Simulation summary

Formula & Space group & Case & Theory & Remark & Transition level ε(−/0) measured from the VBM [eV] & Transition level ε(−/0) measured down from the CBM [eV] \\
\hline
HfSiO4 & I41/amd & La on Si's site & DD-RSH-CAM & less sure for a partly filled d or f shell; a charge may not be stable; this method missed its lab check & 3.29 & 5.57 \\